{"formula": "InBS3", "sg": "Cm, no. 8", "xc": "r2SCAN+rVV10", "magnetic moment per atom [μB/atom]": 0.0}